First-principles data

a (001)-oriented polar orthorhombic Hf0.5Zr0.5O2 film (space group Pca2_1) between two short-circuited RuAl(110) electrodes (8 cation planes thick, ordered alloy, CsCl-type RuAl strained to fit the film, abrupt single-domain model, polarization counted from cubic fluorite, with 1 O added for each outermost cation at its top interface, polarized away from the top interface, planes counted from the interface that the polarization points away from) was studied in r²SCAN+rVV10 (remark: not checked against measurements; an electrode reconstructed), where its out-of-plane polar cation-anion offset in cation plane 7 equals 0.30 Å.
Ta on In's site in ZnInGaO4 (R3m) (ordered model, charge +2, no free-carrier scattering, 1e20 defects/cm³) was studied in r²SCAN + T-matrix and Boltzmann transport (remark: this method missed its lab check on dopants that give free carriers; the defect's scattering is probably a little low; the real, disordered material conducts heat much less well), where its lattice thermal conductivity at 300 K (along c) equals 14.9 W/(m K).